Computed values

BLYP gives Sr₂Al₂Si₂P₃N₃ [P1] (remark: doubtful: it includes the strain energy of another functional's geometry) a mixing energy relative to SrAlSiN₃ and SrAlSiP₃ in the P21 structure of 99.72 meV per atom.